{"compound": "C15 Cu2Mg", "system": "at the r2SCAN equilibrium geometry", "method": "PBEsol + Boltzmann transport with a constant mean free path", "remark": "the same calculation in r2SCAN missed its lab check", "single-band carrier concentration at 295 K from the absolute value of the mean R_H [×10²² cm⁻³]": 3.09, "Hall mobility μ_H at 295 K per nanometer of mean free path [cm² V⁻¹ s⁻¹]": 2.48}
{"compound": "hydrogenated amorphous SiCN with 21 atomic percent hydrogen (simulated as Si46N32C26H28)", "system": "reaction Si-C + HF → Si-F + H-C of one molecule with one Si-C bond, at a representative 1.91 Å Si–C bond, with the attacked Si coordinated by 2 N and 2 C, and the leaving C by 4 Si at 98°, 118° and 137° to that bond", "method": "PBE0-D3(BJ) on r2SCAN+rVV10 geometries", "remark": "the glass is a bond-switching model; this glass's gap and easiest reactions may be those of defects", "theoretical E_g (Γ point, unreacted cell without the molecule) [eV]": 3.19, "theoretical cell bandgap at the Γ point with the molecule adjacent, prior to reaction [eV]": 3.04, "theoretical E_LUMO − E_HOMO at Γ for the TS cell [eV]": 3.09, "theoretical zone-centre energy gap of the cell at the product geometry [eV]": 3.35}
{"compound": "surface-bound Al(N(CH3)2)F2 on Al3Ti (110), Al-terminated", "method": "detailed balance with unit sticking on r2SCAN+rVV10//rev-vdW-DF2", "remark": "the same calculation in rev-vdW-DF2 missed its lab check on binding energies", "log10 of the thermal desorption rate constant k_des in s⁻¹ at 200 °C": -10.3, "log10 of the thermal desorption rate constant k_des in s⁻¹ at 300 °C": -5.4, "log10 of the thermal desorption rate constant k_des in s⁻¹ at 400 °C": -1.9}
{"compound": "chlorine-passivated (2×1) reconstruction of the silicon (001) surface, outside the reaction site", "system": "reaction SiH3CH3(g) → SiH2CH3* + H* (dissociative adsorption) at the two atoms of one dimer (bare Si and bare Si), 2.36 nm² slab cell", "method": "HSE06-D3(BJ)//r2SCAN+rVV10 with a CCSD(T) cluster correction", "remark": "r2SCAN+rVV10 missed its lab check on barriers", "barrier height referenced to the adsorbed state [eV]": 0.40, "ΔE‡ measured from the infinitely separated reactants [eV]": -0.34, "barrier for the reverse reaction [eV]": 2.17}
{"compound": "bare W(110)", "system": "ordered monolayer of the sulfonic acid C6H6O3S (R-SO3H → RSO3* + ½ H2, R = phenyl), 4.04 molecules per nm², 2 per cell", "method": "rev-vdW-DF2", "average number of bonds to the surface [per molecule]": 3, "bond length ⟨r(O_mol–W_surf)⟩ [Å]": 2.25}
{"compound": "H at 6.9 atoms per nm² sandwiched by CsCl-type NiAl(110) on either side", "system": "stacking from bottom to top, close-packed rows parallel", "method": "LAK + Landauer transport", "remark": "the same calculation in r2SCAN missed its lab check on sharp joins of pure metals; an idealized interface; a lower structure may exist", "RA [fΩ m²]": 0.423, "mean electron reflectivity [%]": 30.2, "conductance per area from the Landauer formula [×10¹⁵ S/m²]": 0.7149}
{"compound": "substitutional H on an O site in amorphous indium gallium oxide (In/Ga = 1/5)", "system": "charge +1, H coordinated by Ga at 1.56 Å and In at 2.29 Å, nearest-neighbour O of H at 2.69 Å", "method": "r²SCAN", "remark": "a learned potential made the glass; this method's wavenumbers just missed their lab check", "maximum harmonic vibrational wavenumber of H [cm^-1]": 1908, "H Bader charge [e]": -0.40}
{"compound": "a-SiO2 with a surface OH coverage of 4.1 per nm²", "system": "HCOOH adsorbed, lateral cell area: 1.45 nm²", "method": "transition-state theory on HSE06-D3(BJ)//r2SCAN+rVV10", "remark": "not checked against measurements; one patch of a glass that a learned potential made; the slab has a lower form", "E_a(molecular desorption, 250 °C) in the Arrhenius rate law [eV]": 0.79, "log10 k_des (k_des in s⁻¹) for desorption of the intact molecule at 150 °C": 7.8, "log10 k_des (k_des in s⁻¹) for desorption of the intact molecule at 250 °C": 9.7, "log10 k_des (k_des in s⁻¹) for desorption of the intact molecule at 350 °C": 10.9, "log10 k_des (k_des in s⁻¹) for desorption of the intact molecule at 450 °C": 11.7}
{"compound": "NbN", "space_group": "P-6m2", "system": "dissolved Mo, rich limits set by the pure elements or spontaneous vacancies, ignoring other compounds", "method": "RPBE on r2SCAN geometries", "remark": "not checked against measurements", "equilibrium E_a for interstitial diffusion from the ground-state site, Nb-rich [eV]": 11.62, "equilibrium E_a for interstitial diffusion from the ground-state site, N-rich [eV]": 13.53}
{"compound": "freestanding (101)-oriented ZrO2 thin film 8 cation layers thick, cut from the ferroelectric orthorhombic Pca2_1 phase", "system": "P ∥ c, 1 H2O(ads) per face and 1 H⁺ transferred (+ face → − face) per 37 Å² cell", "method": "one-shot HSE06 on r2SCAN+rVV10 orbitals and geometries", "remark": "not checked against measurements; sensitive to the arrangement of H; the k-mesh can miss a band edge", "bulk-referenced electron affinity (positive polarization face) [eV]": 1.37, "electron affinity χ of the negatively poled surface, referenced to the bulk conduction band minimum [eV]": 1.81}
{"compound": "clean Cu(111)", "system": "F atom (bonded to C; F-C 1.36 Å; one of 4 alike) of intact adsorbed hexafluorobutadiene, coverage 1.14 × 10¹⁴ cm⁻²", "method": "RPBE ΔSCF on r2SCAN+rVV10 geometries", "remark": "not checked against measurements", "chemical shift ΔE_b of the F 1s photoelectron line against C4F6 vapour (F on C, 1.31 Å from its non-hydrogen neighbour) once the substrate's work function before adsorption is added [eV]": -4.11}
{"compound": "reactant complex (RC) for the abstraction Zn(C2H5)2(g) + Cl(g) → Zn(C2H4)(C2H5)(g) + HCl(g)", "system": "spin multiplicity 2", "method": "ωB97X-D3(BJ)", "C–H distance (bond broken in the reaction) [Å]": 1.10, "bond order (Mayer) of the C–H bond broken on going from reactants to products": 0.96, "r(Cl–H) for the bond made in the reaction [Å]": 3.18, "MBO of the Cl–H bond that forms in the reaction": 0.00}
{"compound": "Mo-substitutional Ni in freestanding ML 2H-MoTe2", "method": "rev-vdW-DF2", "ground-state charge for electron chemical potential at midgap [e]": 0.00}
{"compound": "amorphous In-Ga-Zn oxide (In:Ga:Zn = 10:1:1)", "system": "In atom (bonded to 4 O; 3.13 Å from the defect) at interstitial H (charge -1; as H on metal; nearest metals In at 1.8 Å, In at 2.7 Å, In at 2.7 Å, In at 3.1 Å and In at 3.1 Å)", "method": "LAK on r2SCAN geometries", "remark": "such values missed their lab check, which had only other elements; a learned potential made the glass; usually not the lowest form at this charge", "indium-115 quadrupolar coupling C_Q [MHz]": 267}
{"compound": "Ta", "space_group": "Im-3m, #229", "system": "free-standing (110) nanofilm (thickness 0.7 nm), thickness of 3 atomic planes", "method": "r²SCAN", "remark": "this method missed its lab check on elements' work functions", "work function Φ [eV]": 4.87}
{"compound": "freestanding (110)-oriented cubic Fm-3m HfO2 thin film with a thickness of 12 cation layers", "system": "bare slab, symmetry preserved", "method": "r2SCAN on r2SCAN+rVV10 geometries", "remark": "not checked against measurements", "parent-crystal ΔE vs. bulk monoclinic (P21/c) [meV per cation]": 233.2}
{"compound": "a-InGaZnO4 model prepared by cooling at 270 K/ps", "system": "O atom (bonded to 2 In and 1 Ga; to 3 In and 1 Ga without the defect; 3.61 Å from the defect) at interstitial H (charge -1; as a hydroxyl; nearest metals Ga at 2.5 Å, In at 2.7 Å, Zn at 3.0 Å, In at 3.4 Å and In at 3.5 Å)", "method": "r²SCAN", "remark": "such values missed their lab check; a learned potential made the glass; it may ionize in a larger cell; metals trap two of the electrons, and in HSE06 such forms are almost never as stable as charge +1; the sign means little, as η is near 1", "¹⁷O C_Q [MHz]": 4.67, "η (EFG)": 0.95}
{"compound": "Ti2AlC", "space_group": "P63/mmc", "system": "O trapped at a vacancy of Ti, O next to 3 Ti, one Al atom moved from its own site to a site of Ti", "method": "r2SCAN+rVV10 on rescaled r2SCAN geometries", "remark": "not checked against measurements; the lone vacancy reconstructs, with one Al atom moved from its own site to a site of Ti", "vacancy trapping energy of interstitial oxygen neglecting zero-point energy (positive when trapping is favorable) [eV]": 0.68, "zero-point-corrected vacancy binding energy E_bind of interstitial O (ZPE from r2SCAN, positive when binding is favorable) [eV]": 0.68}
{"compound": "bare Mo(110)", "system": "Cl atom (in ClMoO2; bonded to Mo) of reacted MoO2Cl2 (split into ClMo (on Mo), 2 × O (on Mo) and Cl (on Mo)), coverage 0.89 per nm²", "method": "RPBE ΔSCF on r2SCAN+rVV10 geometries", "remark": "not checked against measurements; other products may be lower; a charge-transfer final state, so the main line may lie higher", "Cl 2p3/2 binding energy shift relative to Cl bonded to Mo in gas-phase MoO2Cl2 (work function of the adsorbate-free surface added) [eV]": -4.13}
{"compound": "rutile TiO2 supercell (8 formula units) with 1 N and 1 F substituting for O atoms", "system": "most stable configuration found, cell and ions fully relaxed, Cm symmetry, ideal rutile axes (a ≤ b)", "method": "PBEsol", "remark": "not checked against measurements", "cell parameter a [Å]": 4.608, "lattice parameter b [Å]": 4.608, "c lattice parameter [Å]": 2.960, "volume per f.u. [Å3]": 31.42, "max. cell-angle deviation from 90° [deg]": 0.9}
{"compound": "gas-phase dissociative ionization e⁻ + SiH3CH2SiH2Me → SiH3CH2SiHCH3 + H⁺ + 2 e⁻", "system": "parent molecule: 1,3-disilabutane", "method": "ωB97M-V//ωB97X-D3(BJ)", "remark": "not checked against measurements", "0 K thermochemical threshold energy [eV]": 17.43}
{"compound": "short-circuited thin-film capacitor of (001)-oriented P4mm KNbO3 contacted by the NbO2 planes of two SrNbO3(001) electrodes", "system": "17 cation planes thick, ending in KO, cubic perovskite SrNbO3 strained to fit the film, abrupt single-domain model, polarity named as it started, at the interface that the polarization points toward", "method": "r2SCAN+rVV10", "remark": "not checked against measurements; the film lost most of its polarization as it relaxed", "areal number density of film K to electrode Nb contacts [per nm²]": 25.4, "closest K(film)···Nb(electrode) contact [Å]": 3.47, "mean separation of film K and electrode Nb atoms in contact across the interface [Å]": 3.47, "areal number density of film K to electrode Sr contacts [per nm²]": 6.3, "closest K(film)···Sr(electrode) contact [Å]": 4.05, "mean separation of film K and electrode Sr atoms in contact across the interface [Å]": 4.05}
{"compound": "clean Ru(0001)", "system": "reaction HfCl4 → HfCl3* + Cl* at a full inhibitor layer of diethyl sulfide (bound by Et2S → C2H5S* + C2H5*; 2.5 per nm²), lateral cell area: 1.57 nm²", "method": "r2SCAN+rVV10", "remark": "not checked against measurements; the inhibitors move aside, over an unknown barrier", "transition-state level, with the zero of energy at the separated reactants [eV]": -0.85, "surface reaction barrier starting from the adsorbed state [eV]": 0.86, "increase in TS energy caused by the inhibitor, relative to the uninhibited surface, each at its best site [eV]": 1.97, "final-state energy with products adsorbed, relative to reactants at infinite separation [eV]": -0.89}
{"compound": "HfO4Zr", "space_group": "Pc, #7", "system": "complex formed by aluminum replacing zirconium and hydrogen in an interstitial position, polar o-phase, (001) planes stacked Hf/Zr/Hf/Zr, q = -2", "method": "r²SCAN", "remark": "such values missed their lab check, which had only other elements; the frozen core may make Hf's shifts 10 to 20% too large", "initial-state shift in Hf 4f core-electron binding energy (ΔCEBE) from its perfect-crystal value, for a single atom 2.6 Å from the defect center [eV]": -0.36}
{"compound": "reaction Co(Cp)* + O* → Co(cyclo[CCHCHCHCH])* + OH* on Co(0001)", "method": "rev-vdW-DF2", "remark": "this method puts whole depositions too far uphill", "energy of reaction with all species adsorbed separately [eV]": 0.41}
{"compound": "oxygen vacancy (V_O) in amorphous indium gallium zinc oxide with In:Ga:Zn = 1:1:2", "system": "162-atom model no. 6", "method": "HISS + transition-state theory with r2SCAN prefactors", "remark": "a learned potential made the glass; not checked against measurements", "activation energy of the defect's diffusivity at charge +2, 100 to 400 °C [eV]": 1.25, "log10 D_0 (cm²/s), q = +2, 100–400 °C": -0.9}
{"compound": "bare Cu(111) versus amorphous HfO2 with 6.7 OH per nm²", "system": "initial uptake of bis(cyclopentadienyl)dimethylhafnium after the inhibitor bis(dimethylamino)dimethylsilane (100 Pa; a layer with a one-molecule gap in each cell wherever it stays), precursor at 10 Pa", "method": "transition-state theory on optB88-vdW//r2SCAN+rVV10 (no better than guessing on published processes)", "remark": "r2SCAN+rVV10 missed its lab check on sticking probabilities; first steps on ideal surfaces, not a film's selectivity; one patch of a glass that a learned potential made; the limits are for a further step that takes 1 s or no time; this approach missed its lab check on selectivity; uptake on Cu(111) may be too high; uptake on HfO2 is rough", "lower bound on the uptake rate on Cu(111) relative to that on HfO2 at 150 °C, as log10": -11.8, "lower bound on the uptake rate on Cu(111) relative to that on HfO2 at 250 °C, as log10": -6.2, "lower bound on the uptake rate on Cu(111) relative to that on HfO2 at 350 °C, as log10": -5.0, "upper estimate of log10 of the uptake rate on Cu(111) relative to HfO2 at 150 °C": -1.9, "upper estimate of log10 of the uptake rate on Cu(111) relative to HfO2 at 250 °C": -1.3, "upper estimate of log10 of the uptake rate on Cu(111) relative to HfO2 at 350 °C": -0.9}
{"compound": "gas-phase dissociative ionization e⁻ + Al(vinyl)Cl2 → AlCl2 + C2H3⁺ + 2 e⁻", "method": "CCSD(T)//ωB97X-D3(BJ)", "remark": "not checked against measurements", "0 K thermochemical threshold energy [eV]": 12.57}
{"compound": "the gas-phase reaction GaBr3(OH2) → GaBr3 + H2O", "method": "ωB97M-V//PBE0-D3(BJ)", "remark": "this method missed its lab check", "bond dissociation enthalpy, ΔH_298 [kJ mol⁻¹]": 72.0, "reaction Gibbs free energy at 298 K and 1 bar [kJ mol⁻¹]": 35, "reaction Gibbs free energy at 500 K and 1 bar [kJ mol⁻¹]": 9, "reaction Gibbs free energy at 700 K and 1 bar [kJ mol⁻¹]": -16}
{"compound": "cubic O3Y2", "space_group": "Ia-3, #206", "system": "zirconium replacing yttrium, charge +1, on the Y site with 6 O at 2.25 to 2.33 Å, atom: O with 1 Zr at 2.11 Å and 3 Y at 2.32 to 2.39 Å, 2.1 Å from the defect", "method": "r2SCAN ΔSCF", "remark": "such values missed their lab check", "O 1s core-level shift (CLS) referenced to the ideal bulk crystal [eV]": 0.60, "initial-state contribution to the O 1s core-level shift relative to the perfect crystal [eV]": 0.68, "ΔE_B(O 1s) due to final-state effects (vs. the pristine host) [eV]": -0.08}
{"compound": "amorphous InGaZnO4 capped with amorphous SiO2 (model no. 2)", "system": "O atom (bonded to 3 Si at 1.75 to 1.88 Å; 4.6 Å from the defect's centre; 4.8 Å into the amorphous SiO2 from the interface) at an O vacancy (charge +2; 4.4 Å into the amorphous SiO2 from the interface) in a stack", "method": "HSE06 ΔSCF", "remark": "atoms' shifts narrowly missed their lab check; one small model of the interface; not converged with the cell's size; includes this model's interface dipole", "O 1s binding energy shift relative to the average inside the defect-free amorphous InGaZnO4 [eV]": 4.99}
{"compound": "amorphous In-Zn oxide (In:Zn = 1:1)", "system": "In atom (bonded to 5 O; to 4 O without the defect; 2.88 Å from the defect) at interstitial H (charge -1; as a hydroxyl; nearest metals In at 2.6 Å, Zn at 2.6 Å, In at 2.6 Å, Zn at 2.7 Å and In at 2.9 Å)", "method": "r²SCAN", "remark": "such values missed their lab check, which had only other elements; a learned potential made the glass; it may ionize in a larger cell; metals trap two of the electrons, and in HSE06 such forms are almost never as stable as charge +1", "indium-115 quadrupolar coupling C_Q [MHz]": 272, "η (EFG)": 0.70}